Calculations on Al<sub>2</sub>Pt<sub>4</sub>Ru (I4mm, No. 107) with HISS yield a N(E) within ~0.4 eV of E<sub>F</sub> of 0.465 states/eV per atom.
With r2SCAN+rVV10, we obtain for Au substituting for Fe (12-fold site) in Fe5Al8 (I-43m) (1 in 10) (remark: doubtful: it includes the strain energy of another functional's geometry) a substitutional energy of 0.83 eV.
With optPBE-vdW, we obtain for Sc<sub>2</sub>SbSe (C2/m, No. 12) a N(E) within ~0.4 eV of E<sub>F</sub> of 0.533 states/eV per atom.
Calculations on AlAg<sub>2</sub>Y<sub>3</sub> (P-3m1, No. 164) with PET-OMat-S (machine-learned potential) yield a formation energy of -0.38 eV atom⁻¹.
With SCAN+rVV10, we obtain for the (11-20) face of Ni<sub>2</sub>PtSi<sub>4</sub> (R-3m, No. 166) (film thickness 9.2 Å) an E<sub>vac</sub> − E<sub>F</sub> of 5.04 eV.
With r²SCAN, we obtain for the (100) face of Hg<sub>4</sub>CdTe<sub>5</sub> (Imm2, No. 44) (film thickness 9.2 Å) (remark: doubtful: the cells may differ in a second way, such as a distortion that only some of them made, so their differences needn't come from the stated change) an ionization potential of 5.20 eV.
With r²SCAN, we obtain for a substitutional Pd impurity at the Hf site in cubic Hf<sub>3</sub>N<sub>4</sub> (4.17% Pd doping) a total spin moment m<sub>s</sub> of the cell of 0.000 Bohr magnetons and a maximum local spin moment of 0.003 Bohr magnetons.
Calculations on the (101) surface of Ba3Ti2O6 (I4/mmm) (11.7 Å film) with optPBE-vdW (remark: doubtful: it includes the strain energy of another functional's geometry) yield a specific surface energy of 0.90 J/m2.
Calculations on the (101) face of CrTi<sub>2</sub> (I4/mmm, No. 139) (film thickness 8.7 Å) with HSE06 yield a N(E) within ~0.2 eV of E<sub>F</sub> of 0.853 states/eV per atom.
With LDA, we obtain for a nanosheet of Ga<sub>2</sub>TeS a calculated width of the largest electronic gap close to E<sub>F</sub> of 0.843 eV and a calculated gap between the highest occupied and lowest unoccupied levels of 0.843 eV.
Calculations on the (010) face of NiSr<sub>2</sub>Ge<sub>2</sub> (C2/m, No. 12) (film thickness 4.3 Å) with r²SCAN yield an E<sub>vac</sub> − E<sub>F</sub> of 2.54 eV.
Calculations on a (100) thin film of Al<sub>2</sub>Ni (film thickness ca. 8 Å, Miller indices {100} in the underlying tetragonal lattice, In substitution at the outermost Al positions) with LDA yield an E<sub>vac</sub> − E<sub>F</sub> of 4.62 eV.
Calculations on the (0001) face of Nb<sub>2</sub>O<sub>3</sub> (R-3, No. 148) (film thickness 9.6 Å) with vdW-DF3-opt2 yield an EA of 4.67 eV.
Calculations on ZnCdMg<sub>2</sub>Se<sub>4</sub> (P3m1, No. 156) with PET-OMAD-S (machine-learned potential) yield a lowest optical-branch frequency at the BZ center (negative for an imaginary mode) of 30.87 cm⁻¹.
With GGA-PBEsol, we obtain for the (010) face of InZnAgSe<sub>3</sub> (Cm, No. 8) (film thickness 4.1 Å) a calculated direct band gap of 1.440 eV.
Calculations on a nanosheet of TiP<sub>2</sub>S<sub>6</sub> (R3, No. 146) (1 layer thick) with PET-MAD-S 1.6+D3(BJ) (machine-learned potential) yield a formation energy of -0.70 eV atom⁻¹.
With LDA, we obtain for the (11-20) face of TiW<sub>2</sub>SiC<sub>4</sub> (P3m1, No. 156) (film thickness 8.0 Å) (remark: doubtful: the gap is so narrow that the bands may be crossed or inverted) a calculated band-gap energy of 0.07 eV.
Calculations on the (100) face of Ga<sub>5</sub>AgCa<sub>6</sub> (Cmmm, No. 65) (film thickness 7.7 Å) with r²SCAN (remark: doubtful: the cells may differ in a second way, such as a distortion that only some of them made, so their differences needn't come from the stated change) yield an E<sub>vac</sub> − E<sub>F</sub> of 3.40 eV.
Calculations on P substituting for C in Si4CGe3 (I-42m) (1 in 8) with r2SCAN+D3(BJ) yield a calculated width of the largest electronic gap close to E<sub>F</sub> of 0.466 eV and a calculated gap between the highest occupied and lowest unoccupied levels of 0.000 eV.
With r²SCAN, we obtain for the (010) face of NbScP (Pnma, No. 62) (film thickness 3.5 Å) an average distance from each atom to its closest neighbor of 2.527 Å, a film thickness t from the outermost nuclear positions of 1.788 Å and a smallest interatomic separation of 2.491 Å.
With r²SCAN, we obtain for P substituting for Te (4-fold site) in CsGdZnTe3 (Cmcm) (1 in 18) a total spin moment m<sub>s</sub> of the cell of 41 Bohr magnetons and a maximum local spin moment of 7.041 Bohr magnetons.
Calculations on the (0001) face of Ti<sub>6</sub>ZrGe<sub>4</sub> (R-3m, No. 166) (film thickness 7.0 Å) with vdW-DF2 (remark: doubtful: it includes the strain energy of another functional's geometry) yield a specific surface energy of 1.33 J/m2.
Calculations on the (110) face of BiInRh (F-43m, No. 216) (film thickness 16.0 Å) with HSE06 (remark: doubtful: it includes the strain energy of another functional's geometry) yield a specific surface energy of 0.79 J/m2.
Calculations on MnZr<sub>2</sub>Hf<sub>3</sub> (Cmmm, No. 65) with LDA yield a calculated band-gap energy of 0.00 eV.